ZnSn$_2$F$_6$ (space group Immm, no. 71)
functional: PBEsol
heat of formation: -2.16 eV atom⁻¹

SrCaSnZrO6 (space group F-43m)
functional: r2SCAN
heat of formation: -3.00 eV atom⁻¹

CuAgCl$_2$ (space group P4/mmm, no. 123)
functional: PBE
heat of formation: -0.29 eV atom⁻¹

Mn$_2$PSbS$_6$, two-dimensional crystal
functional: PBE
heat of formation: -0.33 eV atom⁻¹

InCu$_2$Au$_2$Sb (space group I4mm, no. 107)
functional: LDA
remark: doubtful: it includes the strain energy of another functional's geometry
heat of formation: -0.09 eV atom⁻¹

Si2GeSn (space group R3m)
functional: r2SCAN
remark: doubtful: it includes the strain energy of another functional's geometry
heat of formation: 0.13 eV atom⁻¹

MnNiO2 (space group P4/mmm)
functional: r2SCAN
remark: doubtful: it includes the strain energy of another functional's geometry
heat of formation: -1.47 eV atom⁻¹

ordered Ta$_{0.4}$Nb$_{0.6}$As (space group C2/m, no. 12)
functional: PBEsol
heat of formation: -0.27 eV atom⁻¹

Zn$_3$Cu$_2$Li$_3$ (space group P4mm, no. 99)
functional: PBE
heat of formation: -0.10 eV atom⁻¹

Nb$_2$Ti$_3$MoN$_6$ (space group P4/mmm, no. 123)
functional: TPSS
remark: doubtful: it includes the strain energy of another functional's geometry
heat of formation: -1.28 eV atom⁻¹

MoSSe, two-dimensional crystal
functional: MACE-MPA-0 (machine-learned potential)
heat of formation: -0.77 eV atom⁻¹

ReMo$_2$TiTe$_8$ (space group Pmm2, no. 25)
functional: rev-vdW-DF2
heat of formation: -0.27 eV atom⁻¹

BaSrNi3F10 (space group C2/m)
functional: PBE+U
heat of formation: -3.08 eV atom⁻¹

cubic FeVSb
functional: PBE
remark: doubtful
heat of formation: -0.22 eV atom⁻¹

ordered CuIn$_{0.5}$Ga$_{0.5}$S$_2$ (space group I$\bar{4}$, no. 82)
functional: LDA
heat of formation: -0.68 eV atom⁻¹

SnTlLiSb$_2$ (space group P$\bar{4}$m2, no. 115)
functional: PBE
heat of formation: -0.08 eV atom⁻¹

Sn$_5$Si$_9$ (space group R3m, no. 160)
functional: PET-OMAD-S (machine-learned potential)
heat of formation: 0.14 eV atom⁻¹

Ti$_7$C$_2$N$_5$ (space group C2/m, no. 12), C2/m order with 52% unlike pairs
functional: optB88-vdW
remark: doubtful: it includes the strain energy of another functional's geometry
heat of formation: -1.74 eV atom⁻¹

MoReS$_4$ (space group R3m, no. 160)
functional: LAK
remark: doubtful: it includes the strain energy of another functional's geometry
heat of formation: -0.59 eV atom⁻¹

Ca$_6$Sb$_3$Br$_2$Cl (space group P31m, no. 157)
functional: PET-OMAD-S (machine-learned potential)
heat of formation: -1.45 eV atom⁻¹

GePbC2 (space group P-6m2)
functional: rVV10
heat of formation: 1.59 eV atom⁻¹

Al$_4$CoRhFe$_2$ (space group P4/mmm, no. 123)
functional: PBE
heat of formation: -0.56 eV atom⁻¹

Mo$_2$Hf$_3$N$_5$ (space group R$\bar{3}$m, no. 166)
functional: SCAN
remark: doubtful: it includes the strain energy of another functional's geometry
heat of formation: -1.27 eV atom⁻¹

ScPtSn2 (space group P4/mmm)
functional: MACE-MPA-0 (machine-learned potential)
heat of formation: -0.57 eV atom⁻¹